Simulation summary

crystal  space group  case  theory  remark  result
IrO₂  P4₂/mnm, no. 136  Cl diffusing interstitially, Cl on the O site with that atom kicked out in the ground state, along the fastest diffusion direction, [001]  r²SCAN + harmonic transition-state theory  not checked against measurements; one saddle of the network is mostly a move of host atoms, with an assumed prefactor; an unconverged hop may be higher; a lower path may have been missed; most of the impurity would be trapped at vacancies, so a measured diffusivity would be lower; reaching this path from the most stable site may cost more  log10 of the diffusivity in m²/s (100 °C) -16.2; log10 of the diffusivity in m²/s (400 °C) -12.3; log10 of the diffusivity in m²/s (800 °C) -10.6; activation energy of diffusion (Arrhenius slope at 400 °C) 0.63 eV; log10 of the diffusion prefactor D0 in m²/s (400 °C) -7.6
otherwise clean Si(001)-(2×1) surface whose top layer is Ge  -  reaction CH2CH(CH3)2* → H* + CH2C(CH3)2(g) (β-hydride elimination; the group's β H atom goes to a surface Ge atom that is two bonds from its site) at the two atoms of one dimer (Ge-CH2CH(CH3)2 and Ge-H), calculated in a cell of 2.36 square nanometers  HSE06-D3(BJ)//r²SCAN+rVV10  its k-points omit Γ, so the gap may be too wide  theoretical gap of the thin slab with its surface states (before the step) 1.29 eV; highest occupied level of the slab (before the step, relative to vacuum) -5.34 eV; lowest unoccupied level of the slab (before the step, relative to vacuum) -4.05 eV; theoretical gap of the thin slab with its surface states (at the transition state) 1.15 eV